{"compound": "polar Pca2_1 Hf0.5Zr0.5O2(001) slab between the Ta faces of two TaN(111) electrodes shorted together", "system": "8-cation-layer ordered-alloy film, NaCl-type TaN coherently strained to it, single domain, atomically abrupt interfaces, cubic fluorite as the polarization reference", "method": "r2SCAN+rVV10", "remark": "not checked against measurements", "average out-of-plane polar cation–anion displacement in the bulk [Å]": 0.29}
{"compound": "CoAl/HfO2/CoAl capacitor (polar Pca2_1 (001) film, (110) electrodes, short-circuited)", "system": "t_FE = 8 cation layers, CoAl (CsCl type) strained to the FE, abrupt interfaces, single domain, P referenced to Fm-3m fluorite", "method": "r2SCAN+rVV10", "remark": "not checked against measurements", "average out-of-plane polar cation–anion displacement in the bulk [Å]": 0.29}
{"compound": "short-circuited TaN(111)/wz-Zn0.67Mg0.33O(0001)/TaN(111) heterostructure with each electrode terminated by its N plane", "system": "single-domain film of 8 cation layers, zigzag-chain ordering of the minority cation, abrupt interfaces, rocksalt TaN coherently strained to the film", "method": "r2SCAN+rVV10", "remark": "not checked against measurements", "average out-of-plane polar cation–anion displacement in the bulk [Å]": 0.61}
{"compound": "polar Pca2_1 ZrO2(111) slab between the N faces of two WN(0001) electrodes shorted together", "system": "t_FE = 6 cation layers, WN (NiAs type) strained to the FE, abrupt interfaces, single domain, P referenced to Fm-3m fluorite", "method": "r2SCAN+rVV10", "remark": "not checked against measurements", "average out-of-plane polar cation–anion displacement in the bulk [Å]": 0.17}